Computed values

* strontium magnesium ruthenium hydride (SrMg$_{2}$RuH$_{8}$) in P$\bar{3}$m1: r²SCAN magnetic moment 0.00 μB/atom
* NbFe2Ir5 in I4/mmm: r²SCAN density 17.20 g/cm³, energy above competing phases 59 meV/atom, cohesive energy 6.81 eV/atom, states at Fermi level 0.58 per eV per atom
* K$_{2}$TiSe$_{2}$S in C2/c: r2SCAN+rVV10 density 3.08 g/cm³, energy above competing phases 22 meV/atom, cohesive energy 4.03 eV/atom
* BaPtHI in R3m: HSE06 formation energy -0.98 eV/atom
* lithium mercury sulfide (LiHgS) in I4/mmm: r²SCAN electronic permittivity 3.96, lowest optical vibration at Γ 41 cm⁻¹, highest vibration at Γ, with the longitudinal shift 424 cm⁻¹
* Pb2BiF4 in R3m: r2SCAN+rVV10 magnetic moment 0.00 μB/atom
* Wadsley–Roth Nb$_{9}$O$_{21}$(PO$_{4}$) in I$\bar{4}$: r2SCAN with independent particles and HSE06's gap electronic permittivity by independent particles 4.64, Abbe number 21.4, spread of the onset of absorption between polarisations 0.09 eV, absorption coefficient at 589 nm 0.00 per μm
* Zn4SbTe2Br in I-4: r2SCAN+rVV10 density 5.31 g/cm³, energy above competing phases 46 meV/atom, cohesive energy 2.43 eV/atom
* paratellurite (TeO$_{2}$), temperature: 300, bands: hse06, carriers: holes, doping: 19: r2SCAN's bands fitted to HSE06's (with spin-orbit coupling) band gap of the bands used, in HSE06 with spin-orbit coupling 4.06 eV
* Mn$_{7}$NiSi$_{12}$P in Cc: r²SCAN calculated band gap 0.68 eV
* Sr5Au2O8 in I4/mmm: r²SCAN density 7.06 g/cm³, energy above competing phases -32 meV/atom, cohesive energy 4.77 eV/atom
* titanium tin oxide (TiSnO$_{4}$) in Cmm2: r²SCAN largest coupling of a longitudinal thickness vibration 14.2 %, largest longitudinal piezoelectric strain coefficient 13.4 pC/N, largest longitudinal piezoelectric stress coefficient 4.66 C/m², largest transverse coefficient e31,f of a clamped film 4.23 C/m², largest longitudinal piezoelectric voltage coefficient 32.4 mV m/N, largest harvesting figure e31,f²/ε 40.2 GPa
* lithium aluminum sulfide (LiAlS$_{2}$) in Pna2$_{1}$: r²SCAN magnetic moment 0.00 μB/atom
* SrAlCH in P3m1: r²SCAN calculated band gap 0.95 eV
* Na$_{2}$MgGeO$_{4}$ in I$\bar{4}$: PBEsol volume 13.3 Å³/atom
* aluminum tantalum oxide (AlTaO$_{4}$) in C2/m: r2SCAN+rVV10 (remark: without LO-TO splitting) highest zone-center phonon 960 cm-1
* Ca5La4Pd6 in R3: r2SCAN, from the Fermi surface mean plasma frequency 1.36 eV
* karrooite (MgTi2O5) in Cmcm: r2SCAN with independent particles and HSE06's gap electronic permittivity by independent particles 4.37, Abbe number 24.7, spread of the onset of absorption between polarisations 0.40 eV, absorption coefficient at 589 nm 0.00 per μm
* K$_{2}$Na(BF$_{4}$)$_{3}$ in P2$_{1}$3: r2SCAN+rVV10 density 2.26 g/cm³, energy above competing phases 46 meV/atom, cohesive energy 5.02 eV/atom
* intermetallic AuBi$_{2}$ in Pa$\bar{3}$: PBEsol logarithmic mean energy of the phonons that couple 4.6 meV, London penetration depth without defects 53 nm, coherence length without defects 351 nm, spread of the superconducting gap over the Fermi surface 37 %, product of λ and the phonons' mean square energy 35 meV²
* NiSiS in Pca2$_{1}$: r²SCAN density 4.71 g/cm³, energy above competing phases 176 meV/atom, cohesive energy 4.56 eV/atom
* Rb$_{4}$P$_{21}$I in Cmcm: r2SCAN+rVV10 formation energy -0.36 eV/atom
* cesium sodium rhodium chloride (Cs$_{2}$NaRhCl$_{6}$) in Fm$\bar{3}$m: r2SCAN+rVV10 volume 26.5 Å³/atom
* SbAsO$_{4}$ in Pnma: r²SCAN electronic permittivity by r2SCAN 3.40